hexagonal thallium scandium selenide TlScSe2 [P63/mmc] was studied in r²SCAN, where its non-SOC r2SCAN band gap equals 0.91 eV.
Within r²SCAN, monoclinic K2SiH2F4 [C2/m] is found to have a non-SOC r2SCAN band gap of 7.21 eV.
triclinic Ca2MgV2O8·2H2O [P-1] was studied in r²SCAN, where its non-SOC r2SCAN band gap equals 4.10 eV.
Within r²SCAN, monoclinic silver bismuth chloride AgBiCl4 [C2/c] is found to have a non-SOC r2SCAN band gap of 3.33 eV.
trigonal rubidium gallium thorium bromide RbGaThBr6 [P-31c] was studied in r²SCAN, where its non-SOC r2SCAN band gap equals 3.51 eV.
Within r²SCAN, triclinic C12H10Br3N3O2 [P-1] is found to have a non-SOC r2SCAN band gap of 1.37 eV.
monoclinic potassium mercury tin iodide K2HgSnI4 [C2/m] was studied in r²SCAN, where its non-SOC r2SCAN band gap equals 2.24 eV.
triclinic C15H13AgN8O3 [P-1] was studied in r²SCAN, where its non-SOC r2SCAN band gap equals 2.69 eV.